Q: What does WC give for AlGaV2O8 [Cm]?
A: The ΔH_mix relative to AlVO4 (C2/m) and GaVO4 (C2/m) is 5.785 meV/atom.